{"compound": "WVN2", "space_group": "P4/mmm", "method": "DFT (PBEsol)", "ρ_calc [g cm⁻³]": 11.66, "average nearest-neighbour interatomic distance [Å]": 2.098, "lattice parameter a [Å]": 2.986, "c-axis length [Å]": 4.197, "average of the 6 shortest interatomic distances from the W site [Å]": 2.107}
{"compound": "intermetallic RuIr", "space_group": "P4/mmm, #123", "method": "r2SCAN meta-GGA", "lowest zone-center optical phonon frequency (negative if imaginary) [cm-1]": 151.0}
{"compound": "potassium scandium zirconium oxide KScZr2O6", "space_group": "P4/mmm, #123", "method": "DFT-LDA", "remark": "doubtful: it includes the strain energy of another functional's geometry", "formation energy per atom [eV atom⁻¹]": -3.28}
{"compound": "intermetallic CuAgIn5Sn", "space_group": "P4mm, #99", "method": "r2SCAN meta-GGA", "remark": "doubtful", "D(E) averaged from about 0.2 eV below to about 0.2 eV above E_F [states/eV per atom]": 0.338}
{"compound": "tantalum niobium phosphide TaNbP2", "space_group": "Imm2, #44", "system": "+1% (010) biaxial strain, out-of-plane dimension fixed", "method": "DFT-LDA", "strain-induced change in total energy [meV per atom]": 4.258, "average in-plane stress (tensile positive) [GPa]": 4.654}
{"compound": "palladium nickel titanium silicide PdNi3Ti2Si2", "space_group": "Pmm2, #25", "method": "SCAN", "D(E) averaged from about 0.2 eV below to about 0.2 eV above E_F [states/eV per atom]": 0.513}
{"compound": "cesium bismuth rhenium oxide CsBiRe2O8", "space_group": "P-3m1, #164", "system": "(0001)-plane biaxial strain: +3%", "method": "r2SCAN meta-GGA", "remark": "doubtful", "strain-induced change in total energy [meV per atom]": 5.625}
{"compound": "indium gallium phosphide In2Ga3P5", "space_group": "R3m, #160", "method": "GFN1-xTB (tight binding)", "modulus of rigidity (Hill average) [GPa]": 33.23, "VRH Young's modulus [GPa]": 86.21, "elastic tensor component C11 [GPa]": 117.5, "elastic tensor component C12 [GPa]": 46.22, "elastic tensor component C13 [GPa]": 43.09, "elastic tensor component C33 [GPa]": 138.4}
{"compound": "MoPtS3Se", "space_group": "Pm, #6", "method": "r²SCAN+rVV10", "D(E) averaged from about 0.2 eV below to about 0.2 eV above E_F [states/eV per atom]": 0.495}
{"compound": "magnesium zinc sulfide Mg6ZnS7", "space_group": "R-3m, #166", "system": "uniaxially strained by +0.75% along [0001]", "method": "MACE-MPA-0 (machine-learned potential)", "strain-induced change in total energy [meV per atom]": 0.384, "σ (uniaxial, tension positive) [GPa]": 0.932}
{"compound": "wurtzite InN", "space_group": "P63mc", "system": "+3% biaxial strain in the (10-10) plane", "method": "r2SCAN meta-GGA", "calculated band-gap energy [eV]": 0.00, "experiment": "unstrained InN (P63mc): band gap = 0.67 eV (direct)"}
{"compound": "zirconium molybdenum nitride ZrMoN2", "space_group": "P-3m1, #164", "method": "DFT (PBEsol)", "remark": "doubtful", "D(E) averaged from about 0.2 eV below to about 0.2 eV above E_F [states/eV per atom]": 0.322}
{"compound": "YCuOS", "space_group": "Pmm2, #25", "system": "(001)-plane biaxial strain: +1.6%", "method": "MACE-MPA-0 (machine-learned potential)", "strain-induced change in total energy [meV per atom]": 4.950, "average in-plane stress (tensile positive) [GPa]": 2.871}
{"compound": "PF5", "space_group": "I4/m", "method": "PBE+D3(BJ)", "ρ_calc [g cm⁻³]": 2.656, "average nearest-neighbour interatomic distance [Å]": 1.619, "lattice parameter a [Å]": 6.577, "c-axis length [Å]": 3.642, "average of the 6 shortest interatomic distances from the P site [Å]": 1.659}
{"compound": "WTeO3Se3", "space_group": "Cmm2", "method": "PET-OMAD-S (machine-learned potential)", "lowest zone-center optical phonon frequency (negative if imaginary) [cm-1]": -121.8}
{"compound": "tungsten titanium molybdenum oxide W2TiMoO8", "space_group": "Cm, #8", "method": "revTPSS", "D(E) averaged from about 0.4 eV below to about 0.4 eV above E_F [states/eV per atom]": 0.294}